Computed values

[r2SCAN+rVV10] Bi2 Mg5 Te2(0001) (P-3m1, #164): E_surf = 0.11 J m-2
[DFT-r2SCAN] C1 O5 Sm2 (Cmcm, #63) (remark: 4f moments left out): magnetization M = 0.00 μB per atom
[DFT-HSE06] Sc2Te2Se (Fddd): theoretical band gap Eg = 0.85 eV
[DFT-r2SCAN] cubic AlSb: bulk modulus K = 56 GPa [experiment: bulk modulus 56 GPa]
[DFT-r2SCAN] C2 Hf1 Ta2 (P-3m1, #164): mass density = 14.01 g/cc, decomposition energy ΔEd (compound minus competing phases) = 119 meV/atom, cohesive energy per atom = 8.24 eV per atom, D(EF) = 0.34 per eV per atom
[DFT-r2SCAN] TiSi2P2SeS (Pnma), (100) surface: E_surf = 0.04 J m-2
[r2SCAN+rVV10] Sm(SeO4)(OH) (P-1), (1-10) surface: E_surf = 0.49 J m-2
[r2SCAN+rVV10] Br24 Ca3 Gd1 La1 Th3 (Pm, #6) (remark: the magnetic order is undecided): magnetization M = 0.22 μB per atom
[r2SCAN+rVV10] Na2 P1 S1 Se2 (C2/m, #12): formation energy from the elements = -0.90 eV per atom
[r2SCAN+rVV10] Cl6 Ge2 H4 N1 Tl1 (Pc, #7): mass density = 3.30 g/cc, decomposition energy ΔEd (compound minus competing phases) = 9 meV/atom, cohesive energy per atom = 3.22 eV per atom
[r2SCAN+rVV10] Hf2 Pd1 Te4 (P-3m1, #164): magnetization M = 0.00 μB per atom
[DFT-HSE06] K2NbO3F (I4mm): magnetization M = 0.00 μB per atom